Calculated properties

LaPtSi (#109), -1% (001) biaxial strain by PET-OMat-S (machine-learned potential) (remark: without LO-TO splitting) → ω_max(Γ) 318 cm⁻¹
LuSc3C2Cl4 (#6) by SevenNet-l3i5+D3(BJ) (machine-learned potential) → G_VRH 22.26 GPa, VRH Young's modulus 55.67 GPa, highest zone-center phonon frequency of the computed cell 597.2 cm⁻¹, excess enthalpy over a mechanical mixture of R-3m Lu2CCl2 and R-3m Sc2CCl2 -0.050 meV/atom, Poisson's ratio (Voigt–Reuss–Hill average) 0.250
Mo3Rh (Fm-3m) by BEEF-vdW → calculated bandgap 0.00 eV
Co2GaGe (#225) by DFT (PBEsol) → elastic-constant Debye temperature T_D 376.1 K
rhombohedral potassium metaniobate, uniaxial strain ∥ [1-100]: +1.5%, transverse dimensions constant by TM → energy relative to the unstrained structure 1.700 meV/atom, uniaxial stress (+ tensile, − compressive) 3.220 GPa
Ba2ZrGeO6 (#225) by BEEF-vdW → volume 13.7 Å³ per atom
Sn5Si3C2 (#160) by DFT (r2SCAN) → DOS near E_F (about ±0.2 eV) 0.461 states/eV per atom
Ti3NbIr2 (#65) by HISS → DOS near E_F (about ±0.2 eV) 0.347 states/eV per atom
SrAuZn (Imma), on the lattice of SrRhZn by HISS+SOC → calculated bandgap 0.00 eV
MoOBr4 (P1) by SevenNet-0+D3(BJ) (machine-learned potential) (remark: doubtful) → volume 24.4 Å³ per atom
Pb3Sn2S2Se3 (#160) by DFT (LDA) (remark: without LO-TO splitting) → ω_max(Γ) 224 cm⁻¹
Mg2TaCu (#139) by hybrid DFT (HSE06) → DOS near E_F (about ±0.2 eV) 0.456 states/eV per atom
LaIr2B2N (#69) by DFT (r2SCAN) → unit cell dimension a 5.509 Å, lattice constant b 5.510 Å, unit-cell edge length c 10.12 Å, ρ_calc 12.09 g/cc, mean NN distance 1.937 Å, average distance from La to its 4 nearest neighbors 2.755 Å
CdHgZnTe3 (#8) by PET-OMat-S (machine-learned potential) → ΔH_f -0.36 eV atom⁻¹
BiCuSeO (#129), -0.75% (001) biaxial strain by DFT (PBEsol) → calculated bandgap 0.37 eV [measured: unstrained BiCuSeO (ZrCuSiAs type, P4/nmm): band gap 0.8 eV]
Ag3CuAl4 (#123) by PET-OMAD-S (machine-learned potential) → bulk elastic modulus 107 GPa
HfMnCu3Zn (#160) by vdW-DF2 (remark: not the ground state) → total magnetic moment per atom 0.42 Bohr magnetons per atom
titanium orthosilicate (TiSiO4) (#65) by rigid-ion Morse (force field) (remark: without LO-TO splitting) → ω_max(Γ) 953 cm⁻¹
TiPd3Si8 (#221) by DFT (r2SCAN) → volume 16.4 Å³ per atom
Sn2Te (#194) by DFT (PBEsol) → c-axis resistivity scaling figure of merit (ρ_0λ) 18.17 10⁻¹⁶ Ω m²
Mg3CdIn2Bi2 (#69) by DFT (r2SCAN) → average distance from Cd to its 12 nearest neighbors 3.308 Å
ZrPt2Ga (#194) by HSEsol (remark: without LO-TO splitting) → ω_max(Γ) 230 cm⁻¹
Mg2SnZn2Te5 (#44) by DFT (r2SCAN) → ΔH_f -0.60 eV atom⁻¹
In2Ga2BAs5 (#119) by hybrid DFT (HSE06) → volume 22.9 Å³ per atom